DFT results

[DFT-r2SCAN] monoclinic O8Pd3Sn (P21/c), temperature: 300: κL along c at 300 K (r2SCAN-BTE) = 33.21 W/mK
[r2SCAN+U] monoclinic SrMoO4 (strontium molybdate(VI)) (P21/c): total magnetic moment per atom = 0.00 Bohr magnetons per atom
[anisotropic Eliashberg theory in r2SCAN] NiGa2 (Fm-3m), spin-orbit: if heavy: anisotropic Eliashberg Tc (r2SCAN, with any spin-orbit correction) = 0.4 K
[DFT-r2SCAN] cubic La2O7Pt2 (Fd-3m): formation energy = -2.12 eV atom⁻¹